Simulation summary

DFT (r2SCAN) predicts that He migration by the interstitial mechanism in Ta2N [P-31m] (at the highest saddle for diffusion in three dimensions, He next to 4 Ta and 3 N) has a Bader charge of He of -0.15 e and a Bader volume of He of 3.7 Å³.